Simulation summary

* CdCuO6Se2 [P2_1/c, no. 14]: r²SCAN spin moment at the Cu site 0.67 μB
* wurtzite magnesium telluride [P6_3mc, no. 186], lattice parameters and atomic positions from r2SCAN+rVV10: G0W0@r2SCAN, plus r2SCAN's shift by spin-orbit coupling theoretical smallest valence-to-conduction band separation at the same k-point 3.88 eV; vs experiment: band gap = 3.49 eV (β, wurtzite, direct)